First-principles data

Q: What does r2SCAN+rVV10 give for WOBr3 (C2/m)?
A: The enthalpy of formation is -1.1 eV atom⁻¹.
Measurements on WOBr3 (phase not stated) find a formation enthalpy of -527 kJ/mol, or -1.09 eV/atom (single crystal).

Task: estimate the DFT (r2SCAN) result for AlB2-type ScB2.
Answer: width of the transparency window above the lowest plasmon 0.00 eV, spectral bandwidth of optical hyperbolicity 0.00 eV, CIELAB L* 69, lowest plasma energy ħω_p over all polarisations 5.32 eV and plasmonic quality factor −ε1/ε2 at 633 nm 0.00